Calculated properties

BaYCuS3 (space group Cmcm), point defect Zn_Cu, site fraction 1/6 by HSE06 -> calculated widest gap near the Fermi level 2.107 eV, calculated gap between filled and empty levels 0.000 eV
Mg4PdAu2 (space group R-3m) by PET-OMAD-S (machine-learned potential) -> lowest optical phonon at the zone centre (negative if imaginary) 59.19 cm⁻¹
TiPt2Ga (space group Pmmn) by r2SCAN+SOC -> density of states within about 0.4 eV of the Fermi level 0.527 states/eV per atom
TaAlN2(11-20) slab (space group P3m1), d_slab = 6.2 Å by HSE06 -> ionization energy 3.86 eV
BaHfAsPO8 (space group Cm) by MACE-MPA-0 (machine-learned potential) -> volume 16.0 Å³/atom
Ca2Pd2In3, (110) film, about 8 Å thick (on the ordered crystal's own axes), with Sr for the outermost Ca by BEEF-vdW -> density of states within about 0.2 eV of the Fermi level 0.530 states/eV per atom
Ru2CoNiGe4 (space group Cm) by HSEsol -> calculated band gap 0.00 eV
La2Cu2O5 (space group Pbam), Ta substituting for Cu, 1 in 8 by HSE06 -> substitution energy -7.17 eV
Li2PbO3, (010) thin film, ≈14 Å thick, Pb → Zr substitution at the outermost Pb sites by GGA-PBEsol -> electron affinity 5.04 eV
Sc3In2Se6, (010) thin film, thickness ≈ 12 Å, indices referred to the ordered cell, Ga substituted for the outermost In by GGA-PBEsol -> density of states within about 0.2 eV of the Fermi level 0.309 states/eV per atom
SrY2Ni4Ga2 (space group C2/m), (010) surface, 8.1 Å film by vdW-DF2 -> work function 3.68 eV
Y2ScAlO6(010) slab (space group P21/c), d_slab = 5.5 Å by WC -> ionization energy 5.63 eV
Ge4Sb4S5Te5 (space group Cm) by rVV10 -> shear modulus (Hill average) 13.25 GPa, Young's modulus (Hill average) 34.89 GPa, Poisson's ratio (Hill average) 0.317
TiNbVIr (space group F-43m) by GGA-PBEsol -> volume 14.6 Å³/atom
Hg3STe2(100) slab (space group I-4m2), d_slab = 8.9 Å by TASK -> calculated smallest direct gap 0.941 eV
SbAsP6 (space group Pm) by BEEF-vdW (remark: doubtful: it includes the strain energy of another functional's geometry) -> energy of mixing from AsP3 and SbP3 in the R3m structure 1.883 meV/atom